{"compound": "B2NP", "space_group": "No. 156", "method": "DFT-PBE", "remark": "doubtful: it includes the strain energy of another functional's geometry", "formation energy per atom [eV/atom]": -0.22}
{"compound": "boron nitride", "space_group": "No. 187", "system": "freestanding sheet, 1-layer-thick film", "method": "optB88-vdW", "CBM depth below vacuum [eV]": 1.23, "experiment": "BN (cubic, F-43m): electron affinity -0.3 eV"}
{"compound": "Ti2HfCN2", "space_group": "No. 44", "method": "DFT-PBEsol", "volume [Å3/atom]": 10.3}
{"compound": "beta-silver selenide", "system": "(100) slab, d_slab = 9.0 Å", "method": "revPBE", "CBM depth below vacuum [eV]": 4.09}